amorphous InGaZnO₄ with a low mass density of 5.24 g cm⁻³, Ga atom (neighbours O at 1.82, 1.86 and 1.94 Å; H at 1.62 Å; nearest metal Ga at 2.94 Å; 1.62 Å from the defect) at interstitial H (charge -1; as H on metal; nearest metals Ga at 1.6 Å, Zn at 1.8 Å, Ga at 3.0 Å, Zn at 3.2 Å and Ga at 3.3 Å) by r2SCAN meta-GGA (remark: not checked against measurements; a learned potential made the glass; usually not the lowest form at this charge; without the cell's charged background, about 0.2 eV higher per unit of positive charge; with the core hole its sign may differ) → Ga 1s XPS binding energy shift (initial-state approximation) referenced to the mean of all Ga sites in the defect-free film 0.13 eV, Ga 1s binding energy shift without final-state effects, relative to the same atom in the absence of the defect 0.21 eV
t-phase HfO₂ (space group P42/nmc) with 6.25 cation% Ti, εxx = εyy = -3% referred to the polar phase's (001) plane, this phase's own lowest-energy orientation, one SQS realization, Hf₃₀Ti₂O₆₄ by r2SCAN+rVV10 (remark: the tetragonal cell is distorted, and is tetragonal only on average) → unit-cell volume per cation site 32.38 Å³, mean in-plane stress (tensile positive) -11.1 GPa
perovskite SrTiO3 with 1 Sr vacancy and 1 O vacancy in 4 formula units, lowest arrangement found, stress-free, space group P1, pseudocubic axes a ≤ b ≤ c by DFT (PBEsol) (remark: the same calculation in PBEsol on the r2SCAN+rVV10 structure missed its lab check) → clamped-ion permittivity ε∞,a 5.43, optical dielectric constant along the b axis 5.21, ε∞ along c 5.01
Ru(0001) precovered with 1/4 ML O in hcp hollow sites (2×2) after adsorption of 11.9 Cl atoms per nm², surface unit cell of 1.01 nm² by rev-vdW-DF2//r2SCAN+rVV10 (remark: a rebuilt layer, which a real surface needn't reach; r2SCAN+rVV10 missed its lab check on level shifts) → φ 6.49 eV, work function change upon surface modification 1.05 eV
monoclinic hafnium(IV) oxide (space group P2₁/c), silicon substitutional on hafnium (Si_Hf), charge +1, spin 1/2, about C1 symmetry, nucleus: O with 3 Hf at 2.04 to 2.14 Å, 2.71 Å from the atom with the most spin by r2SCAN on HSE06 geometries (remark: in a test radical the isotropic part was over 25% off the all-electron value) → a_iso(¹⁷O) -7.80 MHz, uniaxial hyperfine constant b of the oxygen-17 nucleus (A∥ = a + 2b) -6.73 MHz
gas-phase ion-pair formation e⁻ + MoCpMe(CO) → MoMe(CO)⁺ + Cp⁻ + e⁻ by B2GP-PLYP-D3(BJ)//ωB97X-D3(BJ) (remark: not checked against measurements; a ground state's spin is unsure) → thermodynamic threshold energy at 0 K 9.19 eV
Al₃Li (space group Pm3̄m), aluminum self-interstitial (Alᵢ), most stable open-site configuration found, dumbbells excluded by PBEsol + dilute-defect thermodynamics (remark: not checked against measurements) → apparent defect formation energy at 300 °C, stoichiometric composition 2.56 eV, Arrhenius formation energy at 300 °C in Al-rich material (0.2 at.% excess Al) 2.55 eV, Arrhenius formation energy at 300 °C in Li-rich material (0.2 at.% excess Li) 2.58 eV
*SiClCH₃ → *SiCH₃ + *Cl over Co(0001) by rev-vdW-DF2 (remark: not checked against measurements) → reaction energy with each species adsorbed separately -0.55 eV